Simulation summary

Ca₅Ag₄Zn(110) slab (space group P4/mmm), 10.3-Å-thick slab
functional: PBEsol
density of electronic states g(E) within roughly 0.2 eV on either side of the Fermi level: 0.784 states/eV per atom

Ba₄Ga (space group I4/m)
functional: r2SCAN+rVV10
density of electronic states g(E) within roughly 0.2 eV on either side of the Fermi level: 0.828 states/eV per atom

Au₈Sn (space group I4/mmm)
functional: HSE12
remark: doubtful
density of electronic states g(E) within roughly 0.2 eV on either side of the Fermi level: 0.219 states/eV per atom

perovskite yttrium orthoferrite(001) slab, 5.1-Å-thick slab
functional: PBEsol
density of electronic states g(E) within roughly 0.2 eV on either side of the Fermi level: 0.386 states/eV per atom
degree of spin polarisation around E_F: -49.57 %
maximum site-projected spin moment: 2.719 Bohr magnetons

Sc₂RuAl₃(10-10) slab (space group P6₃/mmc), 13.7-Å-thick slab
functional: r2SCAN+SOC
density of electronic states g(E) within roughly 0.2 eV on either side of the Fermi level: 0.685 states/eV per atom

NbWMo (space group I4mm), (100) surface, 11.1 Å film
functional: HSE06
density of electronic states g(E) within roughly 0.2 eV on either side of the Fermi level: 0.608 states/eV per atom

V₄Mo₄Cr (space group I4/mmm)
functional: HSE06
density of electronic states g(E) within roughly 0.2 eV on either side of the Fermi level: 0.572 states/eV per atom

MgYPd, (001) film, about 13 Å thick (on the ordered crystal's own axes), with Yb for the outermost Y
functional: HSE06
density of electronic states g(E) within roughly 0.2 eV on either side of the Fermi level: 0.408 states/eV per atom